According to r2SCAN+rVV10, the etch step (*Si)(*SiH)2Si(OCH3) + H2O(g) → (*Si)(*SiH)Si(OCH3)(OH) + *SiH2 (H2O breaking the Si-Si chain bond) on Si(110) surface with each topmost Si atom bonded to one H atom (1.25 nm² cell) has a Si-O distance at the transition state (a bond that the reaction forms) of 1.89 Å, a Si-H distance at the transition state (a bond that the reaction forms) of 1.70 Å, an oxygen–hydrogen separation in the transition state for the bond that breaks of 1.37 Å, a scissile Si–Si bond length in the transition-state geometry of 2.73 Å and a lower-bound value of the transition structure's imaginary frequency of 1036 cm-1.